First-principles data

Cr2CoB2 (P4/mbm), neutral B vacancy, 40-atom cell by r2SCAN => density of states within about 0.4 eV of the Fermi energy 0.580 states/eV per atom, near-EF spin polarization 49.38 %, total magnetization of the cell 35.76 μ_B, maximum atom-resolved spin moment 1.651 μ_B
tetragonal Cu1 In2 Pd3(110) surface (#123), d_slab = 9.2 Å by PBEsol => density of states within about 0.2 eV of the Fermi energy 0.442 states/eV per atom
α-YC2, F-on-C substitution, 1 of 16 replaced by PBEsol => energy of substitution -2.05 eV
orthorhombic Bi2 In1 Sb1 Te6(010) surface (#44), d_slab = 6.3 Å by PBEsol => ⟨dNN⟩ 2.928 angstrom, z_max − z_min of the slab's atomic positions 3.702 angstrom, smallest interatomic separation 2.834 angstrom
FeB-type TiSi (#62) by PBEsol => density of states within about 0.2 eV of the Fermi energy 0.298 states/eV per atom
monoclinic Hg2 O1 Rb4(110) surface (#12), d_slab = 12.3 Å by vdW-DF3-opt1 => density of states within about 0.2 eV of the Fermi energy 0.464 states/eV per atom
rhombohedral Cl6 Cs1 I1(11-20) surface (#166), d_slab = 5.0 Å by r²SCAN+SOC (remark: doubtful: it includes the strain energy of another functional's geometry) => surface energy γ 0.05 J m-2
SrHfO3 (R-3c) by r²SCANh => calculated largest Eg near the Fermi energy 5.540 eV, calculated E_LUMO − E_HOMO 5.540 eV [observed: SrHfO3 (cubic perovskite, Pm-3m): band gap 6.1 eV]
orthorhombic In2 Pd1 Pt2 Sn1 Y3(010) surface (#38), d_slab = 19.9 Å by optB88-vdW (remark: doubtful: it includes the strain energy of another functional's geometry) => surface energy γ 1.59 J m-2
monoclinic Fe1 Ga2 Y8 (#12) by r2SCAN => smallest interatomic separation 2.845 angstrom
tetragonal Cr1 Mn1 Ti1 V1(110) surface (#99), d_slab = 8.2 Å by PBEsol => density of states within about 0.2 eV of the Fermi energy 1.337 states/eV per atom
tetragonal O8 Rb1 (#123), neutral interstitial O, in the oxygen-rich limit, using a cell of 36 atoms by MACE-MPA-0 (machine-learned potential) (remark: doubtful: it includes the strain energy of another functional's geometry) => E_form 0.91 eV